Crystal  Symmetry  System  Theory  Result
Na2CdSe2  Pnma  -  DD-r2SCANH with spin-orbit coupling  excess of the least direct gap over the band gap by DD-r2SCANH 0.00 eV
NaMnSi2O6  C2/c  element: Na  r2SCAN+U  energy above rivals once emptied of Na 91 meV per atom
CsICl2  Pa-3  -  r2SCAN meta-GGA  bulk modulus 8 GPa
ScMoN3  Pnma  -  r2SCAN meta-GGA  formation energy -0.92 eV per atom